{"compound": "tetragonal Rh5CoAl4", "space_group": "P4/mmm", "method": "PET-OMat-S (machine-learned potential)", "K_0 [GPa]": 195}
{"compound": "monoclinic ordered Sn0.125Ge0.875Se0.375Te0.625", "space_group": "Pm", "system": "V(Ge) (q = 0) (site 1 of 7), 32-atom cell, chemical potentials of the pure elements", "method": "DFT (r2SCAN)", "formation energy E_f [eV]": 0.01}